Simulation summary

* Ti₄N₂AsSb in No. 187, oxygen substitutional on nitrogen, on 1 of 8 sublattice sites: DFT (r2SCAN) lattice parameter along the a axis 3.238 Å, unit-cell edge length c 12.10 Å, average nearest-neighbor distance at the 6-coordinate dopant site 2.178 Å, ΔV_atom/V_atom 0.186 %
* Ta-Pd compound TaPd₃, (10-10) film, thickness ≈ 14 Å, indexed as {10-10} in the underlying hexagonal cell: DFT (PBEsol) WF 4.88 eV